Calculated properties

crystal	space group	case	functional	remark	surface energy [J/m2]
(110)-oriented Al1 Cu1 Pt1 Zr1 surface	No. 216	film thickness 4.5 Å	EAM (force field)	-	1.7
(11-20)-oriented Al2 Cu1 Ru3 surface	No. 164	film thickness 4.2 Å	WC	doubtful: it includes the strain energy of another functional's geometry	2.4
(11-20)-oriented Cs4 Hg1 P2 surface	No. 166	film thickness 15.3 Å	SevenNet-l3i5 (machine-learned potential)	-	0.1
(100)-oriented Bi2 O2 S1 surface	No. 58	film thickness 5.7 Å	PBEsol	-	0.6
RbCrVCl6	P312	(11-20) surface, 6.2 Å film	r2SCAN	-	0.3
(001)-oriented ordered Zr$_{0.5}$Ti$_{0.5}$Sb surface	No. 4	film thickness 11.0 Å	r2SCAN	-	1.4
Cr2Mn	P-3m1	(10-10) surface, 10.2 Å film	HSE06	doubtful: it includes the strain energy of another functional's geometry	3.5
(100)-oriented Cu5 Pd2 Rh1 surface	No. 139	film thickness 3.8 Å	HSE06	doubtful: it includes the strain energy of another functional's geometry	1.5